intermetallic VPd3 (Pm-3m)
functional: PBEsol+DMFT
remark: not the ground state
largest lasting moment of a d shell in the paramagnet: 1.619 μB
largest instantaneous moment of a d shell: 2.382 μB

TaMoSe3Te (Pmm2)
functional: PBEsol+DMFT
largest lasting moment of a d shell in the paramagnet: 0.208 μB
largest instantaneous moment of a d shell: 1.789 μB

Na2TlFeO4 (sodium thallium iron oxide) (P2/m), Al on the Tl site (Al_{Tl}), substitution level 1/4
functional: PBEsol+DMFT
largest lasting moment of a d shell in the paramagnet: 4.743 μB
largest instantaneous moment of a d shell: 4.767 μB

manganese gallium oxide (MnGa2O4) (C2/m), (010) facet, film thickness 4.5 Å
functional: PBEsol+DMFT
remark: not the ground state
largest lasting moment of a d shell in the paramagnet: 4.838 μB
largest instantaneous moment of a d shell: 4.854 μB

(110)-oriented D03 Fe3Ge surface, film thickness 6.0 Å
functional: PBEsol+DMFT
largest lasting moment of a d shell in the paramagnet: 2.390 μB
largest instantaneous moment of a d shell: 2.658 μB

ordered Sr0.75Ca0.25FeO3 (P4/mmm), Zn on the Fe site (Zn_{Fe}), substitution level 1/8
functional: PBEsol+DMFT
largest lasting moment of a d shell in the paramagnet: 3.766 μB
largest instantaneous moment of a d shell: 3.922 μB

Co4CuSe8 (cobalt copper selenide) (F-43m)
functional: PBEsol+DMFT
largest lasting moment of a d shell in the paramagnet: 0.104 μB
largest instantaneous moment of a d shell: 1.357 μB
mass enhancement of the quasiparticles: 1.154

Rh2MoO6 (rhodium molybdenum oxide) (P4_2/mnm), neutral interstitial O (O_{i}), calculated in a cell of 36 atoms
functional: PBEsol+DMFT
largest lasting moment of a d shell in the paramagnet: 0.054 μB
largest instantaneous moment of a d shell: 1.527 μB

W2MnB2 (tungsten manganese boride) (P4/mbm), Fe on the Mn site (Fe_{Mn}), substitution level 1/6
functional: PBEsol+DMFT
remark: not the ground state
largest lasting moment of a d shell in the paramagnet: 1.886 μB
largest instantaneous moment of a d shell: 2.506 μB

YCr2CoC (P4/mmm)
functional: PBEsol+DMFT
largest lasting moment of a d shell in the paramagnet: 1.633 μB
largest instantaneous moment of a d shell: 2.453 μB

Li2ScMnS4 (P2/m), neutral Cu interstitial, 32-atom cell
functional: PBEsol+DMFT
largest lasting moment of a d shell in the paramagnet: 4.286 μB
largest instantaneous moment of a d shell: 4.361 μB

intermetallic MnFe2Ni3 (C2/m)
functional: PBEsol+DMFT
largest lasting moment of a d shell in the paramagnet: 3.371 μB
largest instantaneous moment of a d shell: 3.571 μB

Ta2MoVS8 (tantalum molybdenum vanadium sulfide) (Pmm2), Cl on the S site (Cl_{S}) (next to 2 Ta and 1 V), doped with 12.5% chlorine
functional: PBEsol+DMFT
largest lasting moment of a d shell in the paramagnet: 0.444 μB
largest instantaneous moment of a d shell: 1.856 μB

fct iron platinum
functional: PBEsol+DMFT
largest lasting moment of a d shell in the paramagnet: 2.556 μB
largest instantaneous moment of a d shell: 2.796 μB

(100)-oriented intermetallic Fe2Co3Ni2 surface (C2/m), film thickness 3.8 Å
functional: PBEsol+DMFT
largest lasting moment of a d shell in the paramagnet: 2.802 μB
largest instantaneous moment of a d shell: 2.927 μB

(100)-oriented intermetallic CrRh2Co surface (I4/mmm), film thickness 3.7 Å
functional: PBEsol+DMFT
largest lasting moment of a d shell in the paramagnet: 4.329 μB
largest instantaneous moment of a d shell: 4.423 μB

Co2FeSi (cobalt iron silicide) (Fm-3m)
functional: PBEsol+DMFT
largest lasting moment of a d shell in the paramagnet: 2.519 μB
largest instantaneous moment of a d shell: 2.723 μB

intermetallic Mo2CuAl9 (P312), neutral Mo vacancy (V_{Mo}) (next to 12 Al), calculated in a cell of 36 atoms
functional: PBEsol+DMFT
largest lasting moment of a d shell in the paramagnet: 0.253 μB
largest instantaneous moment of a d shell: 1.766 μB

intermetallic YV2Al4 (I4/mmm)
functional: PBEsol+DMFT
largest lasting moment of a d shell in the paramagnet: 0.399 μB
largest instantaneous moment of a d shell: 1.986 μB
mass enhancement of the quasiparticles: 1.335

intermetallic ZrFeNi4 (F-43m)
functional: PBEsol+DMFT
largest lasting moment of a d shell in the paramagnet: 2.607 μB
largest instantaneous moment of a d shell: 2.772 μB

Zr2VSe6 (zirconium vanadium selenide) (C2/m)
functional: PBEsol+DMFT
largest lasting moment of a d shell in the paramagnet: 1.246 μB
largest instantaneous moment of a d shell: 2.037 μB
mass enhancement of the quasiparticles: 2.035

TaCo2B4 (tantalum cobalt boride) (Immm)
functional: PBEsol+DMFT
largest lasting moment of a d shell in the paramagnet: 0.069 μB
largest instantaneous moment of a d shell: 1.417 μB
mass enhancement of the quasiparticles: 1.230

intermetallic CoNi2Ir (P4/mmm)
functional: PBEsol+DMFT
largest lasting moment of a d shell in the paramagnet: 0.899 μB
largest instantaneous moment of a d shell: 1.679 μB
mass enhancement of the quasiparticles: 1.840

Sr2FeAs2O6 (C2/m)
functional: PBEsol+DMFT
largest lasting moment of a d shell in the paramagnet: 3.860 μB
largest instantaneous moment of a d shell: 3.880 μB